Simulation summary

Crystal, Symmetry, Case, Theory, Remark, Result, measured
bismuth ruthenate (Bi2Ru2O7), I41/amd, "neutral hydrogen interstitial defect (H_i), 44-atom cell", r2SCAN, -, maximum host-atom displacement 0.288 Å, -
orthorhombic perovskite strontium hafnate, Pnma, "(100) surface plane, 5.8 Å film", PBEsol, -, surface formation energy 1.20 J/m^2, -
epsilon-iron monosilicide, -, "neutral silicon-on-iron antisite defect (SiFe), 32-atom cell", PBE, -, total spin magnetic moment of the cell 2 μB; highest spin moment of any atom 0.451 μB, -
Pb2Sn2S3Se3, C2/m, -, LDA, -, D(E) averaged from about 0.2 eV below to about 0.2 eV above EF 0.461 states/eV per atom, -
TiVO4 (titanium vanadium oxide), Cmmm, "neutral titanium monovacancy (v_Ti), 24-atom cell", WC, "doubtful: the average over energy may be far from the value at the Fermi level itself, and can even change the other way", D(E) averaged from about 0.4 eV below to about 0.4 eV above EF 0.047 states/eV per atom, -
B12AsP, R3m, "carbon substituting for boron (CB) (site 1 of 4), 1 in 48", r2SCAN, -, lattice parameter along the a axis 6.036 Å; lattice parameter c 11.89 Å; avg. dopant–NN distance (6 neighbors) 1.775 Å; ΔV_atom/V_atom -0.345 %, -
NbWTe4, P-6m2, "neutral W-on-Te antisite (next to 3 Nb), 24-atom cell", LDA, -, D(E) averaged from about 0.4 eV below to about 0.4 eV above EF 0.277 states/eV per atom, -
TaSiC2, P3m1, "P substituting for C (next to 3 Si and 1 Ta), 25% P", PBEsol, -, lattice parameter along the a axis 3.278 Å; lattice parameter c 11.74 Å; avg. dopant–NN distance (4 neighbors) 2.280 Å; ΔV_atom/V_atom 12.23 %, -
Hf2TiSe6, P-3m1, "neutral Se vacancy (site 1 of 3), 36-atom cell, from the pure elements", PBE+D3(BJ), -, formation enthalpy 3.71 eV, -
Ni2GeSi, P21/m, "(010) surface plane, 8.5 Å film", PBE, -, D(E) averaged from about 0.2 eV below to about 0.2 eV above EF 0.420 states/eV per atom, -
FeB-type titanium monosilicide, Pnma, "(001) surface plane, 10.0 Å film", LDA, doubtful: it includes the strain energy of another functional's geometry, surface formation energy 2.83 J/m^2, -
Ge2SiN4, Pm, "oxygen substituting for nitrogen (ON) (site 4 of 8), 1 in 16", PBEsol, -, lattice parameter along the a axis 7.905 Å; unit cell dimension b 3.058 Å; lattice parameter c 7.937 Å; avg. dopant–NN distance (3 neighbors) 1.855 Å; ΔV_atom/V_atom 1.560 %, -
GaAl2As2P, Cm, "(010) surface plane, 8.0 Å film", PBE, -, ionization potential (IP) 5.36 eV, -
La3YSe4, Pm-3m, -, PET-OMAD-S (machine-learned potential), -, incompressibility 64 GPa, -
Rh2Ni3Al10 intermetallic, P4/mmm, "neutral nickel-on-aluminum antisite defect (NiAl) (next to 6 Al and 4 Ni), 30-atom cell, from the pure elements", PBE, doubtful: it includes the strain energy of another functional's geometry, formation enthalpy 0.25 eV, -
PdAu3 intermetallic, C2/m, -, EAM (force field), -, volume per atom 16.4 A^3/atom, -
Li4NH, I41/a, "(110) surface, 3.4 Å film", PBE+D2, -, calculated band gap 1.24 eV, -
sinoite (disilicon dinitride oxide), -, "(010) surface plane, 11.0 Å film", r2SCAN+D3(BJ), doubtful: it includes the strain energy of another functional's geometry, surface formation energy 2.45 J/m^2, -
tetragonal tungsten disilicide, I4/mmm, "(100) surface plane, 9.7 Å film", optB88-vdW, -, work function φ 5.13 eV, WSi2 (I4/mmm): work function 4.7 eV (300 K)
Al2NP, R3m, "(11-20) surface plane, 8.6 Å film", PBEsol, -, electron affinity χ 4.37 eV, -
SnSb2Te4, R-3m, "free-standing 2D crystal, 1 layer", HSE06, -, electron affinity χ 4.20 eV, -
IrO2, P42/mnm, -, r2SCAN+rVV10, -, D(E) averaged from about 0.4 eV below to about 0.4 eV above EF 0.475 states/eV per atom, -
TaMoSe3Te, P3m1, "neutral copper interstitial defect (Cu_i), 24-atom cell, from the pure elements", r2SCAN, doubtful: it includes the strain energy of another functional's geometry, formation enthalpy 0.66 eV, -
Sc2InN3 (scandium indium nitride), P-3m1, "neutral indium monovacancy (VIn), 48-atom cell", HSE03, doubtful, total spin magnetic moment of the cell 1.007 μB, -
Mg3CdO4 (magnesium cadmium oxide), P4/mmm, "chlorine substituting for oxygen (ClO) (site 2 of 3), under -1% of biaxial strain in the (001) plane, 1 in 16", PBE, -, substitutional energy 4.22 eV, -
SnSiGe2, P-4m2, -, PET-OMat-S (machine-learned potential), -, Debye temperature ΘD from the average sound velocity 304.6 K, -
WMoO6 (tungsten molybdenum oxide), Pmn21, "free-standing 2D crystal, 2 layers", PBE, -, electron affinity χ 7.65 eV, -
HfZr2Si3O12, P2, -, PBEsol, -, volume per atom 15.6 A^3/atom, -
MoWPt3Au3 intermetallic, I4mm, -, PBE, -, ΔHf 0.29 eV/atom, -
TiRuO4, Cmmm, "(010) surface, 6.7 Å film", revPBE, -, D(E) averaged from about 0.2 eV below to about 0.2 eV above EF 0.546 states/eV per atom; degree of spin polarisation around EF -31.40 %; highest spin moment of any atom 1.123 μB, -
corundum-type In2O3, R-3c, "neutral In vacancy, 30-atom cell", vdW-DF, -, total spin magnetic moment of the cell 3 μB; highest spin moment of any atom 0.585 μB, -
TaRuN (tantalum ruthenium nitride), P4/nmm, "neutral ruthenium-on-tantalum antisite defect (RuTa), 24-atom cell", PBE, -, D(E) averaged from about 0.4 eV below to about 0.4 eV above EF 0.737 states/eV per atom, -